Computed values

[r2SCAN+rVV10] dehydrated amorphous SiO₂ surface exposing strained silicon atoms and bearing 1.4 free OH groups per square nanometer, surface Si atom (bonded to 3 O, and to O of the adsorbate; 1.3 Å below the adsorbate-free surface's top heavy atom) beside reacted CO2 (inserted into a surface Si-O bond), adsorbate coverage of 0.69 per nm² (remark: one small patch, and a learned potential made the glass; the surface is metastable, as it has a lower form; other products may be lower): shortest bond length Si-O = 1.59 Å, longest bond length Si-O = 1.64 Å, bond length Si-O (to the adsorbate) = 1.66 Å